* SrCa2Cu9 (#166), -3% (0001) biaxial strain, out-of-plane dimension fixed: WC calculated band gap 0.00 eV
* CuInSi2O6 (R3), +1% biaxial strain in the (0001) plane, other dimensions held: HLE17 calculated band gap 0.82 eV
* B7As3Sb4 (#146), -2.4% (0001) biaxial strain: mTASK calculated band gap 1.09 eV
* NiV2Se6 (#12): HISS calculated band gap 0.00 eV
* Ag2ZnSiS4 (#7), 1.5 GPa: r2SCANh calculated band gap 2.97 eV [experiment: Ag2ZnSiS4 (Pc) at ambient pressure: optical gap = 3.28 eV]
* BiNS2Cl6 (#71): LDA calculated band gap 0.46 eV
* Fe2Si (diiron silicide) (#164), uniaxially strained by +1.6% along [0001]: PBEsol+DMFT calculated band gap 0.00 eV
* Tl2PbMo2O8 (#166): HSE03 calculated band gap 4.05 eV